Calculated properties

an O vacancy near the interface of orthorhombic Hf0.5Zr0.5O2(100) on amorphous Al2O3 (2.9 Å into the amorphous Al2O3 from interface 2, at a site bonded to 3 Al) was studied in HSE06 (remark: one site in one model; the glass itself may hold the carrier; a lower structure may be missing; this method missed its lab check; includes rebonding), where its mass-weighted displacement ΔQ between the charge states (+2/0) equals 15.7 amu^½ Å.

Interstitial hydrogen (Hᵢ) in Cu₂O (Pn3̄m) (N↑ − N↓ equivalent to 0 μB at q = +1 and 1 μB at q = 0, higher-lying local minimum at q = 0) was studied in r²SCAN, where its mass-weighted displacement ΔQ between the charge states (+1/0) equals 15.15 amu^½ Å and its largest displacement of an atom between the charge states (+1/0) equals 1.08 Å.

Within HISS, a selenium-on-oxygen substitution (Se_O) in monoclinic O₂Zr (P2₁/c) (3-fold Zr-coordinated O site, mean distance 2.09 Å, total magnetic moment 0 μB for q = 0 and 1 μB for q = -1) is found to have a mass-weighted displacement ΔQ between the charge states (0/-1) of 1.82 amu^½ Å and a largest displacement of an atom between the charge states (0/-1) of 0.18 Å.

Within DD-r2SCAN, a tellurium-on-arsenic substitution adjacent to an arsenic monovacancy (Te_As–V_As) in zinc-blende AsGa (F4̄3m) (μ_tot(q = +1) = 1 μB, μ_tot(q = 0) = 0 μB) (remark: one charge is never the lowest (negative U)) is found to have a mass-weighted displacement ΔQ between the charge states (+1/0) of 10.81 amu^½ Å and a largest displacement of an atom between the charge states (+1/0) of 0.90 Å.